First-principles data

| Crystal | Space group | System | Theory | Lowest zone-center optical phonon frequency (negative if imaginary) [cm^-1] | Average ε_∞ | Directionally averaged long-wavelength refractive index |
|---|---|---|---|---|---|---|
| Cd2Zn3S2Se3 | Imm2, No. 44 | uniaxial strain ε = -1.5% along [010] | r2SCAN meta-GGA | 33.16 | 6.134 | 2.477 |